r2SCAN meta-GGA predicts that wurtzite-derived Mg₂PN₃ (110) (outermost layer N, subsurface MgPN, from the bulk band edges) has an ionization potential (IP) of 5.49 eV.

HSE06 hybrid DFT gives Al₇BN₈ (001) (Cm, no. 8) (outermost layer AlBN₂, subsurface Al₂N₂, from the bulk band edges) an electron affinity (EA) of 1.91 eV.

r2SCAN meta-GGA gives the Fᵢ-Sr_Hf complex in monoclinic HfO₂ (P2₁/c, no. 14) (remark: Sr_Hf–F_i(-1) can rearrange into a lower defect; the host may rearrange around Sr_Hf–F_i(-1); Sr_Hf–F_i can rearrange into a lower defect) a metastable (2-/-) double acceptor level above the valence band of 1.62 eV.

r2SCAN+rVV10 with HSE06 band edges predicts that Mg_Cu in AgCuCdGeSe₄ (I4̄, no. 82) (growth conditions giving the lowest defect formation energy) has a ΔH_f (E_F = E_VBM + E_g/2) of 0.31 eV.

HSE06 hybrid DFT predicts that VO₂ (100) (Pca2₁, no. 29) (outermost layer O, subsurface O and V, from the bulk band edges) has an ionization potential (IP) of 8.69 eV.

r2SCAN with HSE06 band edges predicts that Co_Y in orthorhombic perovskite YCoO₃ (in equilibrium with the competing phases the host would decompose into) (remark: further charges may be stable) has a formation energy (charge +2, Fermi level at VBM) of -1.19 eV, a formation energy (charge 0, Fermi level at VBM) of 1.38 eV, a formation energy (charge -1, Fermi level at VBM) of 3.49 eV and a formation energy (charge -2, Fermi level at VBM) of 6.98 eV.

r2SCAN meta-GGA gives NdBO₃ (001) (Pnma, no. 62) (outermost layer O, subsurface Nd, from the bulk band edges) (remark: 4f levels left out) an electron affinity (EA) of 0.11 eV.

r2SCAN meta-GGA predicts that diffusion of the N_O-V_O complex in Al₂O₃ (corundum, charge state -1) (remark: At the highest saddle the closed shell isn't the lowest electronic state; this method missed its lab check) has a 3D migration barrier of 5.17 eV.

r2SCAN+rVV10 predicts that a chemically disordered alloy of Te₀.₈₆₇S₀.₁₃₃ (P3₁21, no. 152) has an average volume per atom of 33.0 Å³ per atom.

r2SCAN meta-GGA gives the (103) surface of YbPd2Ge2 (I4/mmm) (ending in Pd over Ge) a surface energy σ of 0.96 J/m^2.

r2SCAN meta-GGA predicts that Ca₃IrO₆ (112̄0) (R3̄, no. 148) (outermost layer a half-occupied layer of O, subsurface 2 Ca, 2 O and Ca, from the bulk band edges) has an electron affinity (EA) of 3.42 eV.

r2SCAN meta-GGA predicts that the Mg_Si-Cl_C complex in 4H-SiC has a minimum computed energy of the pair at 3.61 Å relative to the pair at its shortest separation (total charge +1) of 1.42 eV.

r2SCAN meta-GGA gives Sn₃(PO₄)F₃ (112̄0) (R3, no. 146) (outermost layer Sn, subsurface F and, on the other side, outermost layer F, subsurface Sn) a surface energy averaged over both terminations of 0.18 J/m^2 and an average isotropic surface stress (positive = tensile) of -0.1 N/m.

r2SCAN+rVV10 gives Cd₅TeS₄ (1110) (I4̄m2, no. 119) (outermost layer Cd₅TeS₄, subsurface Cd₅TeS₄) a surface energy σ of 0.50 J/m^2.

r2SCAN+rVV10 gives Ba₂SrCaSe₄ (111) (P2/m, no. 10) (outermost layer Ba₂SrCaSe₄, subsurface Ba₂SrCaSe₄) an isotropic part of the surface stress tensor (positive for tension) of 0.8 N/m.

r2SCAN with HSE06 band edges gives Mg_Li in LiBa₂ReN₄ (P2₁/m, no. 11) (growth conditions giving the lowest defect formation energy) a formation energy (charge +1, Fermi level at VBM) of -2.46 eV and a formation energy (charge 0, Fermi level at VBM) of 0.31 eV.

r2SCAN with HSE06 band edges predicts that Ca_Na in Na₄MgTeO₆ (C2, no. 5) (position 2a, x/a = 0, y/b = 0.32, z/c = 0) (remark: further charges may be stable) has an unpaired electron count at charge +1 of 0.00 and an unpaired electron count at charge 0 of 1.

HSE06 hybrid DFT predicts that the (010) facet of lisiguangite (BiCuPtS₃) (outermost layer BiCuPtS₃, subsurface BiCuPtS₃, from the bulk band edges) has an electron affinity (EA) of 4.41 eV.

r2SCAN+rVV10 with HSE06 band edges predicts that Pr_Rb in Rb₃Pr₃P₄S₁₆ (P1̄, no. 2) (2i position, fractional coordinates 0.23, 0.42, 0.65) (remark: further charges may be stable; 4f levels left out) has a (0/2+) transition level above the valence band of 2.05 eV and a (0/2+) transition level below the conduction band of 1.22 eV.

r2SCAN with HSE06 band edges predicts that Zn_Se in ZnRh₂Se₄ (Fd3̄m, no. 227) (growth conditions giving the lowest defect formation energy) (remark: further charges may be stable) has a ΔH_f (E_F = E_VBM + E_g/2) of 2.18 eV.

r2SCAN+rVV10 predicts that Sr₃Se₂S (101̄0) (P3̄m1, no. 164) (outermost layer Se (out of SrSe), subsurface Sr (out of SrSe) and SrS) has an E_SS − E_V (filled surface states) of 1.46 eV and an isotropic part of the surface stress tensor (positive for tension) of -0.4 N/m.

r2SCAN with HSE06 band edges gives Clᵢ in 2H-AlN (growth conditions giving the lowest defect formation energy) a ΔH_f (E_F = E_VBM + E_g/2) of 9.05 eV.

r2SCAN meta-GGA gives V_O[0] in Sr₃SiO₅ (P4/ncc, no. 130) (at (0.09, 0.65, 0.41), Wyckoff 16g, in the O-rich regime) a ΔE_f of 6.24 eV.

DD-RSH-CAM gives S vacancy in Ag2ZnIn2S5 (Cm) (site 2a at 0.71 0 0.47) a (0/2+) transition level above the valence band of 0.46 eV, a (0/2+) transition level below the conduction band of 1.25 eV, a (-/0) acceptor level above the valence band of 1.54 eV and a (-/0) acceptor level below the conduction band of 0.16 eV.

r2SCAN with HSE06 band edges gives C_N in Be₂PN₃ (Cmc2₁, no. 36) (position 4a, x/a = 0, y/b = 0.35, z/c = 0.86) a ZPL energy for electron capture by the 0 charge state of 4.45 eV, a reorganisation energy λ for electron capture by a centre of charge 0 of 0.87 eV, an average phonon energy for electron capture in charge state 0 of 103 meV, a S (Huang–Rhys, lower bound) for e⁻ capture at q = 0 of 8.4, a classical ΔE_b for nonradiative electron capture at charge 0 of 3.69 eV and a photoluminescence peak energy for radiative recombination of a conduction-band electron with the defect in charge state 0 of 3.58 eV.

r2SCAN+rVV10 predicts that Ba₃Al₃P₅ (0001) (R3̄c, no. 167) (outermost layer 3 Ba, subsurface 3 P) has an energy of the lowest unoccupied surface state below the CBM of 0.11 eV and an isotropic part of the surface stress tensor (positive for tension) of 0.8 N/m.

r2SCAN+rVV10 with HSE06 band edges gives V_In in K₂LiInAs₂ (Cmce, no. 64) (growth conditions giving the lowest defect formation energy) a formation energy (charge +3, Fermi level at VBM) of 1.34 eV, a formation energy (charge +2, Fermi level at VBM) of 1.30 eV, a formation energy (charge +1, Fermi level at VBM) of 1.49 eV, a formation energy (charge 0, Fermi level at VBM) of 2.53 eV, a formation energy (charge -2, Fermi level at VBM) of 3.74 eV and a formation energy (charge -3, Fermi level at VBM) of 4.54 eV.

r2SCAN+U gives a random alloy of GdTi0.125Sc0.875O3 (Pnma) a heat of mixing of 1.8 meV per atom, an interaction parameter of mixing Ω_mix of 0.084 eV per shared site, a total spin moment per atom of 1.38 μB per atom, a volumetric mass density of 6.69 g/cm3 and a departure of the cell volume from Vegard's law (positive if larger) of 0.0 %.

r2SCAN+rVV10 gives Cd₄Te₃Se (010) (Pmm2, no. 25) (outermost layer CdTe, subsurface CdTe and CdSe, from the bulk band edges) an ionization potential (IP) of 5.49 eV.

r2SCAN with HSE06 band edges predicts that La_Sr in Sr₂GeO₄ (Pna2₁, no. 33) (lattice site 4a (0.13 0.73 0.77), growth environment most favourable for its incorporation) has a formation energy (charge +1, Fermi level at VBM) of -3.38 eV and a formation energy (charge -1, Fermi level at VBM) of 5.75 eV.

r2SCAN meta-GGA gives ZnMoO₄ (P1̄, no. 2) a formation enthalpy of -1.98 eV atom⁻¹. In the lab, it shows a formation enthalpy of -1139.7 kJ/mol.

r2SCAN meta-GGA gives BaSrGa₃ (170) (Cmcm, no. 63) (outermost layer Ga, subsurface Ga and BaGa) an isotropic part of the surface stress tensor (positive for tension) of 0.2 N/m.